Calculated properties

## monoclinic VMgBiO5 in P21/c
r2SCAN results
highest polar LO phonon frequency: 927 cm^-1

## orthorhombic neodymium orthochromite
r2SCAN+U and HSE06 results
highest polar LO phonon frequency: 711 cm^-1

## LaPdSbO6 in P312
r2SCAN results
highest polar LO phonon frequency: 682 cm^-1

## monoclinic Ba2GeP2 in P21/c
r2SCAN and r2SCAN+rVV10 results
highest polar LO phonon frequency: 392 cm^-1

## rhombohedral Pd3MnO8 in R-3m
r2SCAN and HSE06 results
highest polar LO phonon frequency: 662 cm^-1

## Rb6OBr4 in R-3c
r2SCAN and r2SCAN+rVV10 results
highest polar LO phonon frequency: 291 cm^-1

## monoclinic AlGaSe3 in Cc
r2SCAN and r2SCAN+rVV10 results
highest polar LO phonon frequency: 430 cm^-1

## Ba6BiP3 in P21/m
r2SCAN and r2SCAN+rVV10 results
highest polar LO phonon frequency: 245 cm^-1